Calculated properties

Compound  Space group  Case  Functional  Remark  ⁶³Cu anisotropic HFCC T with A∥ = A$_{iso}$ + 2T [MHz]
quartz (SiO$_{2}$)  P3$_{2}$21  Cu$_{i}$–C$_{Si}$ complex, charge +2, spin 1/2, about C1 symmetry, nucleus: Cu with 3 O at 1.80 to 2.14 Å and 1 Si at 2.61 Å, part of the defect and with the most spin  PBEsol on HSE06 geometries  transition-metal guests' couplings missed their lab check; the orbital term is left out, and may be large  196